Simulation summary

Task: estimate the PBEsol on r2SCAN+rVV10 geometries result for a ferroelectric o-phase (Pca21) Hf0.5Zr0.5O2 (111) layer between two grounded Ru (0001) contacts (6 cation planes thick, ordered alloy, hcp Ru strained to fit the film, abrupt single-domain model, polarization counted from cubic fluorite, with Si in place of all the outermost cations at its top interface, at the top electrode) (remark: the same calculation in r2SCAN+rVV10 missed its lab check; includes any change in the interface's bonding).
Answer: change in the electron barrier on polarization switching (pointing away from the electrode minus toward it) -0.60 eV

Q: What does B3LYP-D4/C-PCM give for the first intermediate in the aqueous cleavage of the Si-Si bond of Si(SiH3)2(OH)-SiH3 (a cluster model of silicon) by water (helped by NH3) (3 further explicit waters, etchant at 1 mol/L, associative path; at this point: adduct)?
A: The Si-Si distance (bond to the leaving group) is 2.352 Å.

Q: What does r²SCAN give for an O atom (bonded to 2 In, 1 Ga and 1 Zn; 3.01 Å from the defect) at an O vacancy (charge 0; the missing O was bonded to 2 In and 1 Ga; nearest metals In at 1.7 Å, In at 2.1 Å, Ga at 2.4 Å, Ga at 3.1 Å and Ga at 3.4 Å) in InGaZnO4 (amorphous, quench rate = 270 K/ps) (remark: such values missed their lab check; a learned potential made the glass; the structure isn't a minimum in HSE06)?
A: The quadrupole coupling C_Q of ¹⁷O is -1.44 MHz and the field-gradient asymmetry η is 0.81.

Q: What does scalar-relativistic CCSD(T) give for an isolated system of one neutral carbon atom and one neutral antimony atom (lowest electronic state found, relative to the separated-atom limit) (remark: not checked against measurements)?
A: The interaction energy (0.5 Å apart) is 662.8 eV, the interaction energy (0.6 Å apart) is 376.2 eV, the interaction energy (0.7 Å apart) is 222.1 eV, the interaction energy (0.8 Å apart) is 136.8 eV, the interaction energy (0.9 Å apart) is 86.82 eV and the interaction energy (1 Å apart) is 55.44 eV.

Q: What does HSE06 on r2SCAN geometries give for a Zn atom (bonded to 4 O; 2.67 Å from the defect) at an O vacancy (charge 0; the missing O was bonded to 2 In and 1 Ga; nearest metals Ga at 1.4 Å, In at 1.8 Å, In at 2.3 Å, Zn at 2.7 Å and Zn at 3.4 Å) in amorphous phase of In-Ga-Zn-O with 4:2:3 cation stoichiometry (remark: such values missed their lab check; a learned potential made the glass)?
A: The quadrupole coupling C_Q of ⁶⁷Zn is 18.3 MHz.

Task: estimate the r2SCAN+rVV10 result for one Sb atom on a free-standing 1H-MoS2 sheet with an O impurity on one S site of the upper surface (at the site where it settles coming from above) (remark: this method missed its lab check).
Answer: height above the sheet's mid-plane 3.98 Å

Task: estimate the HSE06 result for LaNi5P3 (Cmcm) (DFT-r2SCAN optimised structure, a0 < c0 < b0).
Answer: ballistic conductance per area (across the (111) plane) 0.455 ×10¹⁵ S/m²

Task: estimate the detailed balance with unit sticking on r2SCAN+rVV10//rev-vdW-DF2 result for Al(N(CH3)2)2(iPr-amd) adsorbed on Al/Co-terminated CoAl(110) (iPr-amd: N,N'-diisopropylacetamidinate) (remark: the same calculation in rev-vdW-DF2 missed its lab check on binding energies; the slab's lower magnetic state isn't used).
Answer: log10 of the desorption rate constant in s⁻¹ (200 °C) 1.2, log10 of the desorption rate constant in s⁻¹ (300 °C) 4.8 and log10 of the desorption rate constant in s⁻¹ (400 °C) 7.4

Q: What does ωB97M-V//ωB97X-D3(BJ) give for gaseous HfEtCl2⁺ (rearranged, cation of: dichloro(ethyl)hafnium)?
A: The ground-state spin multiplicity is 1.

Task: estimate the DD-PBE0 result for O_i defect in amorphous In-Ga oxide, cation ratio In:Ga = 2:1 (at a site where it rests at charge 0 as a peroxide ion, with O bonded to Ga at 1.98 Å, In at 2.30 Å, In at 2.32 Å, and O bonded to Ga at 2.13 Å, In at 2.13 Å) (remark: a learned potential made the glass; not checked against measurements, and a related check on crystals missed; one site in one model).
Answer: transition level below conduction band (0/-2) 1.23 eV and transition level above valence band (0/-2) 1.92 eV

Q: What does transition-state theory on r2SCAN+rVV10 (no better than guessing on published processes) give for the initial uptake of MoCl5 after the inhibitor aniline (100 Pa; a full layer wherever it stays) on bare Mo(110) versus α-cristobalite SiO2(101) with 4.9 Si-H per nm² (at 10 Pa precursor) (remark: this method missed its lab check on sticking probabilities; first steps on ideal surfaces, not a film's selectivity; the limits are for a further step that takes 1 s or no time; this approach missed its lab check on selectivity)?
A: The lower limit of log10 of the uptake rate on Mo(110) over that on H-terminated cristobalite (250 °C) is 9, the lower limit of log10 of the uptake rate on Mo(110) over that on H-terminated cristobalite (400 °C) is 6.3, the lower limit of log10 of the uptake rate on Mo(110) over that on H-terminated cristobalite (550 °C) is 5.1, the upper limit of log10 of the uptake rate on Mo(110) over that on H-terminated cristobalite (250 °C) is 13.2, the upper limit of log10 of the uptake rate on Mo(110) over that on H-terminated cristobalite (400 °C) is 11.3 and the upper limit of log10 of the uptake rate on Mo(110) over that on H-terminated cristobalite (550 °C) is 10.1.

Q: What does optB88-vdW//r2SCAN+rVV10 give for the reaction Ru(tmm)(CO)3 → Ru(tmm)(CO)2* + CO* (Ru(tmm)(CO)3 = tricarbonyl(trimethylenemethane)ruthenium) at a full inhibitor layer of acetic acid (bound by AcOH → C2H3O2* + ½ H2; 7.4 per nm²) on clean W(110) (surface cell area 1.48 nm²) (remark: not checked against measurements; from a constrained structure, not a true saddle)?
A: The transition-state energy (relative to the separated reactants) is 6.77 eV, the activation barrier (from the adsorbed state) is 7.24 eV and the shift of the transition-state energy by the inhibitor (inhibited less uninhibited surface, each at its best site) is 11.32 eV.